Calculated properties

r2SCAN gives gold in place of an titanium atom in amorphous Ti47N33O20 (mean value over the sites sampled) (remark: a learned potential made the glass) an atoms-in-molecules (AIM) charge on Au of -0.51 e, a V_Bader(Au) of 19.5 Å^3, a local moment on the Au atom of 0 Bohr magnetons and a d_min(Au–X), X = any neighbouring atom of 2.23 angstrom.
r2SCAN predicts that gold in place of an tantalum atom in amorphous TaB2 (mean value over the sites sampled) (remark: a learned potential made the glass) has an atoms-in-molecules (AIM) charge on Au of -0.44 e, a V_Bader(Au) of 17.2 Å^3, a local moment on the Au atom of 0 Bohr magnetons and a d_min(Au–X), X = any neighbouring atom of 2.18 angstrom.